Computed values

[optB88-vdW//r²SCAN+rVV10] clean (100) surface of TiN, MoO2Cl2 adsorbed on a full inhibitor layer of isopropanol (bound by iPrOH → C3H7O* + ½ H2; 5.0 per nm²), 1.78 nm² surface unit cell (remark: not checked against measurements; its electronic state is in doubt; the adsorbed precursor is ionized, so this holds only at about one per cell): adsorption energy for molecular (undissociated) adsorption, negative if favorable = -1.01 eV
[ωB97M-V//r²SCAN+rVV10] amorphous HfO₂ with 6.7×10¹⁴ OH/cm², GaCl3 adsorbed on a full inhibitor layer of aniline (bound by aniline + OH* → C6H6N* + H2O; 4.2 per nm²), less one molecule per cell,, 1.19 nm² surface unit cell (remark: not checked against measurements; one patch of a glass that a learned potential made): adsorption energy for molecular (undissociated) adsorption, negative if favorable = -1.17 eV
[HSE06-D3(BJ)//r²SCAN+rVV10] amorphous SiO2 with 4.1 OH per nm², H2 adsorbed on a full inhibitor layer of butanoic acid (bound by nPrCOOH + OH* → C4H7O2* + H2O; 3.4 per nm²), 1.45 nm² cell (remark: r2SCAN+rVV10 missed its lab check on layers' densities and losses; one patch of a glass that a learned potential made; the slab has a lower form): adsorption energy for molecular (undissociated) adsorption, negative if favorable = -0.12 eV
[r²SCAN+rVV10] Ru(0001) (clean surface), bis(ethylcyclopentadienyl)ruthenium adsorbed on a full inhibitor layer of pinacolborane (bound by HBpin → BC6H12O2* + ½ H2; 2.5 per nm²), less one molecule per cell,, 1.57 nm² surface unit cell (remark: not checked against measurements): adsorption energy for molecular (undissociated) adsorption, negative if favorable = -0.58 eV
[optB88-vdW//r²SCAN+rVV10] W(110) (clean surface), (tert-butylimido)tris(dimethylamido)tantalum adsorbed on a full inhibitor layer of aniline (bound by aniline → C6H6N* + ½ H2; 2.7 per nm²), less one molecule per cell,, 1.48 nm² surface unit cell (remark: not checked against measurements; its electronic state is in doubt): adsorption energy for molecular (undissociated) adsorption, negative if favorable = -1.31 eV
[RPBE//r²SCAN+rVV10] disordered RuO2 layer on Ru(0001), with 3.8 OH per nm² (a model of ruthenium's native oxide), carrying the product of O-H* + MoOCl4 → O-MoOCl3* + HCl, H2 adsorbed, 1.57 nm² surface unit cell (remark: not checked against measurements; its electronic state is in doubt; one patch of a glass that a learned potential made): adsorption energy for molecular (undissociated) adsorption, negative if favorable = 0.10 eV